DFT results

* ordered Mg0.875Cd0.0625Zn0.0625O (Pmmm, #47), n-type conduction: HSE06 with spin–orbit coupling absolute Seebeck coefficient S(T = 600 K) at doping level N = 1e+18 cm⁻³ -448 uV/K, absolute Seebeck coefficient S(T = 600 K) at doping level N = 1e+19 cm⁻³ -255 uV/K, absolute Seebeck coefficient S(T = 600 K) at doping level N = 1e+20 cm⁻³ -94 uV/K
* CdHg2Te2Se (Cmc21, #36), hole-type charge carriers: HSE06 with spin–orbit coupling absolute Seebeck coefficient S(T = 600 K) at doping level N = 1e+18 cm⁻³ -13 uV/K, absolute Seebeck coefficient S(T = 600 K) at doping level N = 1e+19 cm⁻³ 335 uV/K, absolute Seebeck coefficient S(T = 600 K) at doping level N = 1e+20 cm⁻³ 180 uV/K, absolute Seebeck coefficient S(T = 600 K) at doping level N = 1e+21 cm⁻³ 53 uV/K
* sodium antimonide (NaSb) (P21/c, #14), n-type conduction: r²SCAN with spin–orbit coupling (remark: The undoped crystal's own electrons and holes change the coefficient by 10 μV/K or more up to 10¹⁸ per cm³ at 600 K and up to 10¹⁹ at 900 K, and the second set's often at heavier doping and lower temperature too. Those values hang on the gap, and on giving electrons and holes the same relaxation time. r2SCAN usually makes a gap too narrow. HSE06 gives these bands a gap of 0.89 eV) absolute Seebeck coefficient S(T = 600 K) at doping level N = 1e+18 cm⁻³ -536 uV/K, absolute Seebeck coefficient S(T = 600 K) at doping level N = 1e+19 cm⁻³ -351 uV/K, absolute Seebeck coefficient S(T = 600 K) at doping level N = 1e+20 cm⁻³ -180 uV/K, absolute Seebeck coefficient S(T = 600 K) at doping level N = 1e+21 cm⁻³ -75 uV/K
* AgScSe2O8 (C2/m, #12), hole-type charge carriers: HSE06 with spin–orbit coupling (remark: The holes are so heavy that they may hop rather than move in bands, which the calculation assumes) absolute Seebeck coefficient S(T = 600 K) at doping level N = 1e+18 cm⁻³ 779 uV/K, absolute Seebeck coefficient S(T = 600 K) at doping level N = 1e+19 cm⁻³ 581 uV/K, absolute Seebeck coefficient S(T = 600 K) at doping level N = 1e+20 cm⁻³ 382 uV/K, absolute Seebeck coefficient S(T = 600 K) at doping level N = 1e+21 cm⁻³ 182 uV/K
* sulvanite (VCu3S4), hole-type charge carriers: HSE06 with spin–orbit coupling absolute Seebeck coefficient S(T = 600 K) at doping level N = 1e+18 cm⁻³ 687 uV/K, absolute Seebeck coefficient S(T = 600 K) at doping level N = 1e+19 cm⁻³ 490 uV/K, absolute Seebeck coefficient S(T = 600 K) at doping level N = 1e+20 cm⁻³ 295 uV/K, absolute Seebeck coefficient S(T = 600 K) at doping level N = 1e+21 cm⁻³ 123 uV/K
* w-boron nitride, n-type conduction: HSE06 with spin–orbit coupling absolute Seebeck coefficient S(T = 600 K) at doping level N = 1e+18 cm⁻³ -527 uV/K, absolute Seebeck coefficient S(T = 600 K) at doping level N = 1e+19 cm⁻³ -330 uV/K, absolute Seebeck coefficient S(T = 600 K) at doping level N = 1e+20 cm⁻³ -149 uV/K
* AgTaF6 (P42/mcm), holes: HSE06 with spin–orbit coupling (remark: The holes are so heavy that they may hop rather than move in bands, which the calculation assumes) absolute Seebeck coefficient S(T = 600 K) at doping level N = 1e+18 cm⁻³ 823 uV/K, absolute Seebeck coefficient S(T = 600 K) at doping level N = 1e+19 cm⁻³ 624 uV/K, absolute Seebeck coefficient S(T = 600 K) at doping level N = 1e+20 cm⁻³ 426 uV/K, absolute Seebeck coefficient S(T = 600 K) at doping level N = 1e+21 cm⁻³ 226 uV/K
* fluorite-type strontium difluoride, n-type conduction: HSE06 with spin–orbit coupling absolute Seebeck coefficient S(T = 600 K) at doping level N = 1e+18 cm⁻³ -499 uV/K, absolute Seebeck coefficient S(T = 600 K) at doping level N = 1e+19 cm⁻³ -303 uV/K, absolute Seebeck coefficient S(T = 600 K) at doping level N = 1e+20 cm⁻³ -128 uV/K
* langasite-type barium niobium gallium silicate, n-type conduction: r²SCAN with spin–orbit coupling absolute Seebeck coefficient S(T = 600 K) at doping level N = 1e+18 cm⁻³ -701 uV/K, absolute Seebeck coefficient S(T = 600 K) at doping level N = 1e+19 cm⁻³ -503 uV/K, absolute Seebeck coefficient S(T = 600 K) at doping level N = 1e+20 cm⁻³ -307 uV/K, absolute Seebeck coefficient S(T = 600 K) at doping level N = 1e+21 cm⁻³ -124 uV/K
* Pb2O(CO3) (P212121), holes: HSE06 with spin–orbit coupling absolute Seebeck coefficient S(T = 600 K) at doping level N = 1e+18 cm⁻³ 728 uV/K, absolute Seebeck coefficient S(T = 600 K) at doping level N = 1e+19 cm⁻³ 530 uV/K, absolute Seebeck coefficient S(T = 600 K) at doping level N = 1e+20 cm⁻³ 332 uV/K, absolute Seebeck coefficient S(T = 600 K) at doping level N = 1e+21 cm⁻³ 145 uV/K
* calcium silver telluride (CaAg2Te2) (P-3m1, #164), hole-type charge carriers: HSE06 with spin–orbit coupling absolute Seebeck coefficient S(T = 600 K) at doping level N = 1e+18 cm⁻³ 522 uV/K, absolute Seebeck coefficient S(T = 600 K) at doping level N = 1e+19 cm⁻³ 332 uV/K, absolute Seebeck coefficient S(T = 600 K) at doping level N = 1e+20 cm⁻³ 181 uV/K, absolute Seebeck coefficient S(T = 600 K) at doping level N = 1e+21 cm⁻³ 57 uV/K
* rubidium metaborate (RbBO2) (R-3c, #167), hole-type charge carriers: r²SCAN with spin–orbit coupling (remark: The holes are so heavy that they may hop rather than move in bands, which the calculation assumes) absolute Seebeck coefficient S(T = 600 K) at doping level N = 1e+18 cm⁻³ 792 uV/K, absolute Seebeck coefficient S(T = 600 K) at doping level N = 1e+19 cm⁻³ 593 uV/K, absolute Seebeck coefficient S(T = 600 K) at doping level N = 1e+20 cm⁻³ 395 uV/K, absolute Seebeck coefficient S(T = 600 K) at doping level N = 1e+21 cm⁻³ 196 uV/K
* mercury aluminum sulfide (HgAl2S4) (I-4, #82), hole-type charge carriers: r²SCAN with spin–orbit coupling absolute Seebeck coefficient S(T = 600 K) at doping level N = 1e+18 cm⁻³ 816 uV/K, absolute Seebeck coefficient S(T = 600 K) at doping level N = 1e+19 cm⁻³ 618 uV/K, absolute Seebeck coefficient S(T = 600 K) at doping level N = 1e+20 cm⁻³ 420 uV/K, absolute Seebeck coefficient S(T = 600 K) at doping level N = 1e+21 cm⁻³ 223 uV/K
* YCu4In (F-43m), holes: HSE06 with spin–orbit coupling absolute Seebeck coefficient S(T = 600 K) at doping level N = 1e+18 cm⁻³ 13 uV/K, absolute Seebeck coefficient S(T = 600 K) at doping level N = 1e+19 cm⁻³ 22 uV/K, absolute Seebeck coefficient S(T = 600 K) at doping level N = 1e+20 cm⁻³ 96 uV/K, absolute Seebeck coefficient S(T = 600 K) at doping level N = 1e+21 cm⁻³ 138 uV/K
* rock-salt terbium(III) nitride, n-type conduction: r²SCAN with spin–orbit coupling (remark: The undoped crystal's own electrons and holes change the coefficient by 10 μV/K or more up to 10¹⁹ per cm³ at 600 K and up to 10¹⁹ at 900 K, and the second set's often at heavier doping and lower temperature too. Those values hang on the gap, and on giving electrons and holes the same relaxation time. r2SCAN usually makes a gap too narrow. In the DFT code and without spin-orbit coupling, HSE06 gives these bands a gap of 0.79 eV) absolute Seebeck coefficient S(T = 600 K) at doping level N = 1e+18 cm⁻³ -236 uV/K, absolute Seebeck coefficient S(T = 600 K) at doping level N = 1e+19 cm⁻³ -289 uV/K, absolute Seebeck coefficient S(T = 600 K) at doping level N = 1e+20 cm⁻³ -133 uV/K
* lithium lanthanum tantalum oxide (LiLa2TaO6) (P21/c, #14), hole-type charge carriers: HSE06 with spin–orbit coupling absolute Seebeck coefficient S(T = 600 K) at doping level N = 1e+18 cm⁻³ 833 uV/K, absolute Seebeck coefficient S(T = 600 K) at doping level N = 1e+19 cm⁻³ 635 uV/K, absolute Seebeck coefficient S(T = 600 K) at doping level N = 1e+20 cm⁻³ 436 uV/K, absolute Seebeck coefficient S(T = 600 K) at doping level N = 1e+21 cm⁻³ 238 uV/K
* silicon ditelluride (SiTe2) (I-42d, #122), hole-type charge carriers: HSE06 with spin–orbit coupling absolute Seebeck coefficient S(T = 600 K) at doping level N = 1e+18 cm⁻³ 516 uV/K, absolute Seebeck coefficient S(T = 600 K) at doping level N = 1e+19 cm⁻³ 322 uV/K, absolute Seebeck coefficient S(T = 600 K) at doping level N = 1e+20 cm⁻³ 160 uV/K, absolute Seebeck coefficient S(T = 600 K) at doping level N = 1e+21 cm⁻³ 90 uV/K
* cubic cadmium difluoride, n-type conduction: r²SCAN with spin–orbit coupling absolute Seebeck coefficient S(T = 600 K) at doping level N = 1e+18 cm⁻³ -467 uV/K, absolute Seebeck coefficient S(T = 600 K) at doping level N = 1e+19 cm⁻³ -273 uV/K, absolute Seebeck coefficient S(T = 600 K) at doping level N = 1e+20 cm⁻³ -106 uV/K
* Ti3Sn7O20 (Cmmm), electrons: HSE06 with spin–orbit coupling absolute Seebeck coefficient S(T = 600 K) at doping level N = 1e+18 cm⁻³ -661 uV/K, absolute Seebeck coefficient S(T = 600 K) at doping level N = 1e+19 cm⁻³ -463 uV/K, absolute Seebeck coefficient S(T = 600 K) at doping level N = 1e+20 cm⁻³ -271 uV/K, absolute Seebeck coefficient S(T = 600 K) at doping level N = 1e+21 cm⁻³ -102 uV/K
* Ba3Al2P4 (Pnma), holes: HSE06 with spin–orbit coupling absolute Seebeck coefficient S(T = 600 K) at doping level N = 1e+18 cm⁻³ 674 uV/K, absolute Seebeck coefficient S(T = 600 K) at doping level N = 1e+19 cm⁻³ 476 uV/K, absolute Seebeck coefficient S(T = 600 K) at doping level N = 1e+20 cm⁻³ 280 uV/K, absolute Seebeck coefficient S(T = 600 K) at doping level N = 1e+21 cm⁻³ 98 uV/K
* A-type yttrium sesquioxide, hole-type charge carriers: HSE06 with spin–orbit coupling absolute Seebeck coefficient S(T = 600 K) at doping level N = 1e+18 cm⁻³ 675 uV/K, absolute Seebeck coefficient S(T = 600 K) at doping level N = 1e+19 cm⁻³ 478 uV/K, absolute Seebeck coefficient S(T = 600 K) at doping level N = 1e+20 cm⁻³ 294 uV/K, absolute Seebeck coefficient S(T = 600 K) at doping level N = 1e+21 cm⁻³ 165 uV/K
* NaLiSi2O5·2H2O (C2/c), holes: HSE06 with spin–orbit coupling absolute Seebeck coefficient S(T = 600 K) at doping level N = 1e+18 cm⁻³ 800 uV/K, absolute Seebeck coefficient S(T = 600 K) at doping level N = 1e+19 cm⁻³ 601 uV/K, absolute Seebeck coefficient S(T = 600 K) at doping level N = 1e+20 cm⁻³ 403 uV/K, absolute Seebeck coefficient S(T = 600 K) at doping level N = 1e+21 cm⁻³ 205 uV/K
* monoclinic double perovskite NbInSr2O6, n-type conduction: HSE06 with spin–orbit coupling absolute Seebeck coefficient S(T = 600 K) at doping level N = 1e+18 cm⁻³ -735 uV/K, absolute Seebeck coefficient S(T = 600 K) at doping level N = 1e+19 cm⁻³ -537 uV/K, absolute Seebeck coefficient S(T = 600 K) at doping level N = 1e+20 cm⁻³ -345 uV/K, absolute Seebeck coefficient S(T = 600 K) at doping level N = 1e+21 cm⁻³ -182 uV/K
* Ba2CaMgAl2F14 (C2/c), electrons: HSE06 with spin–orbit coupling absolute Seebeck coefficient S(T = 600 K) at doping level N = 1e+18 cm⁻³ -497 uV/K, absolute Seebeck coefficient S(T = 600 K) at doping level N = 1e+19 cm⁻³ -301 uV/K, absolute Seebeck coefficient S(T = 600 K) at doping level N = 1e+20 cm⁻³ -127 uV/K